Compound, Case, Functional, Remark, ¹⁷O quadrupolar coupling constant C_Q [MHz]
amorphous In-Ga-Zn oxide (In:Ga:Zn = 5:1:3), "O atom (bonded to 3 In; 2.72 Å from the defect) at interstitial H (charge -1; as a hydroxyl; nearest metals Zn at 2.6 Å, In at 2.6 Å, Zn at 3.0 Å, In at 3.0 Å and In at 3.2 Å)", LAK on r²SCAN geometries, "such values missed their lab check; a learned potential made the glass; it may ionize in a larger cell; metals trap two of the electrons, and in HSE06 such forms are almost never as stable as charge +1; includes a lasting rearrangement of the glass", 4.25
amorphous InGaZnO_x (In/Ga/Zn molar ratio 2/1/1), "O atom (bonded to 1 In, 1 Ga and 2 Zn at 1.84 to 2.33 Å), pristine, quenched model 2", r²SCAN with semicore states, "such values missed their lab check; a learned potential made the glass; the sign means little, as η is near 1", 2.55